| Formula | System | Theory | Remark | Migration barrier in the easiest direction minus the bulk's, plus the segregation energy [eV] |
|---|---|---|---|---|
| diffusion of the Si self-interstitial along the coincidence interface of tetragonal WSi2(110) with Si-terminated 3C-SiC(111) | 4:9 lattice match, 0.2° rotation, strains of -1.7% and -2.5% in SiC | RPBE | the same calculation in r2SCAN missed its lab check; an idealized interface | -2.79 |
| diffusion of the Ti self-interstitial along the (011) twin boundary in C54 TiSi2 | axes ordered a < b < c | PBEsol | not checked against measurements; a path might leave an antisite behind | -1.66 |